Computed values

HSE06 hybrid DFT predicts that tantalum incorporated on the hafnium sublattice in hafnium oxide (space group Pca2_1) (net spin 1 μB at charge 0 and 2 μB at charge -1) (remark: such energies were too low in their lab check) has an Eem^vert (e⁻ capture, initial q = 0) of 0.13 eV, a vertical excitation energy from the defect level to the CBM, initial charge state -1 of 1.81 eV, a vertical PL energy, valence band hole captured by the defect at q = -1 of 4.28 eV and an optical ionization energy (vertical) for hole detrapping from charge 0 of 5.96 eV.